Simulation summary

DFT-PBEsol predicts that Sn₂Pb₂S₃Se [Pm] (applied [010]–[100] shear of +4.5%) has an average nearest-neighbour interatomic distance of 2.834 Å and a shortest bond length from Sn to its first coordination sphere of 2.768 Å.
PET-OMAD-S (machine-learned potential) gives Ge₂Sb₂S₅ [Cm] ([001] axis strained by +1.6%, remaining dimensions unchanged) a strain energy Es of 1.353 meV atom⁻¹ and a uniaxial stress (+ tensile, − compressive) of 1.069 GPa.
DFT-PBEsol predicts that SnZrPb₂O₆ [Pmm2] has a computed VBM–CBM gap of 2.29 eV.
DFT-PBE predicts that pyrophanite (MnTiO3) [R-3] (remark: doubtful) has a me* of 2.48 m0.
SevenNet-l3i5 (machine-learned potential) gives CoRuCr₆N₂ [P4/mmm] a second-order elastic constant C44 of 25.89 GPa.
HSE06+D3(BJ) predicts that rutile germanium oxide [P4₂/mnm] ([110] axis strained by +1.5%, remaining dimensions unchanged) has a computed direct gap Eg,dir of 2.912 eV. Experimentally, unstrained GeO2 (rutile, P42/mnm) has a band gap of 4.68 eV.
PBEsol+D3 gives an atomically thin sheet of sodium tetrachlorobismuthate (isotropic in-plane strain of +2%) an electron affinity χ of 4.75 eV.
AM05 gives ZrCS [C2/m] (-1% (001) biaxial strain) an electronic DOS in a window of about ±0.2 eV centered on the Fermi energy of 0.270 states/eV per atom.
PBE+D3(BJ) predicts that HfSSe [P3m1] has a total (electronic + ionic) dielectric constant of 35.4. Experiment gives HfSSe (CdI2 type, P-3m1) a static permittivity of 37 (in the basal plane, 298 K, from oscillator fit to reflectance, infrared reflectance).
DFT (LDA) gives In2O [Pn-3m] a lowest zone-centre optic mode frequency (negative when imaginary) of -94.09 cm⁻¹.
DFT-PBE predicts that ZnMgO₂ [P4̄m2] (+2.4% (001) biaxial strain) has a me* of 0.26 m0.
DFT (LDA) predicts that HfZrN₂ [Pmmn] (-2.25% strain applied along the [010] axis) has an electronic DOS in a window of about ±0.2 eV centered on the Fermi energy of 0.247 states/eV per atom.
DFT-PBE gives GaScSi₂O₇ [C2] a computed VBM–CBM gap of 4.26 eV.
r²SCAN+rVV10 predicts that 1T-tantalum(IV) selenide (-2.25% biaxial strain in (0001), no Poisson relaxation) (remark: without LO-TO splitting) has a highest-frequency Γ mode without LO–TO splitting of 277 cm⁻¹.
DFT-PBEsol gives GeSi₃O₈ [P3] (-2.4% (0001) biaxial strain) an out-of-plane strain normal to (0001) of 0.617 %.
DFT-PBEsol gives an atomically thin sheet of Ti₂Hf₂S₄TeSe₃ (uniaxial strain of -0.75% parallel to the shortest primitive vector) (remark: doubtful) a workfunction of 5.36 eV.
PET-OMAD-S (machine-learned potential) gives ZrMoC2 [P4/mmm] (+0.75% uniaxial strain along [001]) a volume per atom of 11.4 Å^3/atom.
DFT-PBE predicts that cubic caesium lead iodide has a bulk elastic modulus of 15 GPa. Measurements on CsPbI3 (orthorhombic Pnma) find a bulk modulus of 27.7 GPa (298 K, synchrotron XRD).
DFT-PBEsol gives WTaC₂ [P4/mmm] (+0.75% (001) biaxial strain) (remark: doubtful) a strain energy Es of 3.412 meV atom⁻¹.
PBE+U gives Ni₃ReLi₂O₈ [R3̄m] a heat of formation of -1.67 eV per atom.
PBE0@PBE predicts that LaSi2NbO8 [I-4m2] (+0.75% biaxial strain in the (001) plane) has a computed VBM–CBM gap of 5.02 eV.
DFT-PBEsol gives NbTa₂Ge₃Si₃ [C2] (+1% strain applied along the [100] axis) a computed VBM–CBM gap of 0.00 eV.
DFT-PBE predicts that Zn₆S₅Te [Cm] (+2% strain applied along the [100] axis) has a computed VBM–CBM gap of 0.62 eV.
DFT-PBEsol predicts that an atomically thin sheet of BO₂N (in-plane uniaxial ε = -1%, ⊥ shortest lattice translation) (remark: doubtful) has an electron affinity χ of 7.33 eV.